Calculated properties

Formula & System & Method & Remark & Result \\
\hline
breaking of the Si-O bond of Si(OH)3-OH by acid hydrolysis with H3O⁺ as the aqueous etchant & no further explicit waters, etchant at 1 mol/L, associative path & r²SCAN-D4/SMD//B3LYP-D4 & this method missed its lab check; the change with temperature is unreliable; with so few waters the barrier may be far off & log₁₀(k_TST/s⁻¹) per bond (80 °C, [etchant] = 1 M) 5.3; log₁₀(k_TST/s⁻¹) per bond (160 °C, [etchant] = 1 M) 5.8 \\
aqueous reaction Si(OH)2F-OH + H2PO4⁻ (Si–O bond scission) & 3 further explicit waters, etchant at 1 mol/L, associative path & PBE0-D3(BJ)/SMD//B3LYP-D4 & this method missed its lab check; the change with temperature is unreliable & log₁₀(k_TST/s⁻¹) per bond (80 °C, [etchant] = 1 M) 7.4; log₁₀(k_TST/s⁻¹) per bond (160 °C, [etchant] = 1 M) 6.6 \\
aqueous cleavage of the Si-N bond of SiCl(OH)2-NHSiH3 (a cluster model of nitride with leftover Cl) by HO2⁻ (keeping its O-O bond) & 3 further explicit waters, etchant at 1 mol/L, associative path & DLPNO-CCSD(T)/CBS//B3LYP-D4 plus ωB97M-V/SMD solvation & this method missed its lab check; the change with temperature is unreliable; ωB97M-V's Si-N barriers are far below those from measured etch rates & log₁₀(k_TST/s⁻¹) per bond (80 °C, [etchant] = 1 M) 2.9 \\
SiF3-Si(SiH3)2GeH3/H2O etch reaction (SiGe cluster model, Si-Si bond breaking, aqueous) & 3 further explicit waters, in pure water, associative path & PBE0-D3(BJ)/SMD//B3LYP-D4 & this method missed its lab check; the change with temperature is unreliable & log10 of the Eyring rate constant per bond (s⁻¹) in pure water at 80 °C 0.9; log10 of the Eyring rate constant per bond (s⁻¹) in pure water at 160 °C 1.6 \\
wet-chemical oxidation of SiGeSn by aqueous H2O2 as modeled at the Si-Si bond of the Si(SiH3)(SnH3)(OH)-SiH3 cluster & 3 further explicit waters, etchant at 1 mol/L, multistep oxidation & PBE0-D3(BJ)/SMD//B3LYP-D4 & this method missed its lab check; the change with temperature is unreliable & log₁₀(k_TST/s⁻¹) per bond (80 °C, [etchant] = 1 M) -3.1 \\
HF2⁻ attack on a Si(OH)2F-OSiH3 cluster representing SiO2 with Si–O bond rupture in aqueous medium & 4 further explicit waters, etchant at 1 mol/L, associative path & PBE0-D3(BJ)/SMD//B3LYP-D4 & this method missed its lab check; the change with temperature is unreliable & log₁₀(k_TST/s⁻¹) per bond (80 °C, [etchant] = 1 M) 6.1 \\
the aqueous cleavage of the Si-O bond of Si(OH)F2-OSiH3 (a cluster model of SiO2) by H3PO4 & 1 further explicit water, etchant at 1 mol/L, associative path & PBE0-D3(BJ)/SMD//B3LYP-D4 & this method missed its lab check; the change with temperature is unreliable & log₁₀(k_TST/s⁻¹) per bond (80 °C, [etchant] = 1 M) 3.2; log₁₀(k_TST/s⁻¹) per bond (160 °C, [etchant] = 1 M) 3.2 \\
HF2⁻ attack on a SiF3-OSiF3 cluster representing SiO2 with Si–O bond rupture in aqueous medium & 3 further explicit waters, etchant at 1 mol/L, associative path & PBE0-D3(BJ)/SMD//B3LYP-D4 & this method missed its lab check; the change with temperature is unreliable; rough, as its top isn't a saddle & log₁₀(k_TST/s⁻¹) per bond (80 °C, [etchant] = 1 M) 6.9 \\
P–O bond cleavage in PO(OH)2-OPO(OH)2 (a cluster model of phosphosilicate glass) by HF2⁻ in aqueous solution & 3 further explicit waters, etchant at 1 mol/L, associative path & ωB97M-V/SMD//B3LYP-D4 & this method missed its lab check & log₁₀(k_TST/s⁻¹) per bond (25 °C, [etchant] = 1 M) -2.7 \\
H2F3⁻-induced splitting of the Si–N bond of the water-solvated silicon nitride cluster Si(NH2)2(OH)-NH2 & 3 further explicit waters, etchant at 1 mol/L, associative path & r²SCAN-D4/SMD//B3LYP-D4 & this method missed its lab check; the change with temperature is unreliable; ωB97M-V's Si-N barriers are far below those from measured etch rates & log₁₀(k_TST/s⁻¹) per bond (80 °C, [etchant] = 1 M) 8.6 \\
acid hydrolysis of the Si–Cl bond in Si(SiH3)3–Cl (a cluster model of halogen-etched silicon) by H3O⁺ in aqueous solution & 4 further explicit waters, etchant at 1 mol/L, associative path & PBE0-D3(BJ)/SMD//B3LYP-D4 & this method missed its lab check; the change with temperature is unreliable; probably too high, as the hydronium must stay beside the bond & log₁₀(k_TST/s⁻¹) per bond (80 °C, [etchant] = 1 M) 3.5; log₁₀(k_TST/s⁻¹) per bond (160 °C, [etchant] = 1 M) 3.3 \\
H2F3⁻ attack on a Si(OSiH3)2(OH)-OH cluster representing SiO2 with Si–O bond rupture in aqueous medium & 3 further explicit waters, etchant at 1 mol/L, associative path & LC-ωPBE-D3(BJ)/SMD//B3LYP-D4 & this method missed its lab check; the change with temperature is unreliable & log₁₀(k_TST/s⁻¹) per bond (80 °C, [etchant] = 1 M) 2.7 \\
cleavage of the Si–Si bond in the Si cluster model Si(OH)3-Si(SiH3)3 by aqueous F⁻ & 3 further explicit waters, etchant at 1 mol/L, associative path & r²SCAN-D4/SMD//B3LYP-D4 & this method missed its lab check; the change with temperature is unreliable & log₁₀(k_TST/s⁻¹) per bond (80 °C, [etchant] = 1 M) 5.3 \\
the aqueous cleavage of the Ge-N bond of GeF3-NHGe(OH)3 (a cluster model of the oxidised surface of a nitride of Ge) by F⁻ & 3 further explicit waters, etchant at 1 mol/L, associative path & ωB97M-V/C-PCM//B3LYP-D4 & this method missed its lab check; the change with temperature is unreliable & log₁₀(k_TST/s⁻¹) per bond (80 °C, [etchant] = 1 M) 5.9 \\
Sn-N scission by OH⁻ at an oxidized Sn nitride surface (aqueous, cluster model Sn(OH)3-NHSn(OH)3) & 3 further explicit waters, etchant at 1 mol/L, hydrolysis & r²SCAN-D4/SMD//B3LYP-D4 & this method missed its lab check; the change with temperature is unreliable; the metal has fewer neighbors than in many solids, so may react far more easily than its film; the metal may hold too few waters; ωB97M-V's barriers on metals are below measured ones; forms with a further bridge, which can be much lower, were left out & log₁₀(k_TST/s⁻¹) per bond (80 °C, [etchant] = 1 M) 3.2 \\
aqueous cleavage of the Si-Si bond of SiH-Si at a corner of a ten-atom cage cut from silicon and capped with H, as on a (111) face (a cluster model of silicon) by HF with H3O⁺ & 3 further explicit waters, etchant at 1 mol/L, its parts already together, direct path with no adduct & r²SCAN-D4/SMD//B3LYP-D4 & this method missed its lab check; the change with temperature is unreliable & log10(k_Eyring/s⁻¹) per bond at 80 °C with 1 mol/L pre-associated etchant -12.0 \\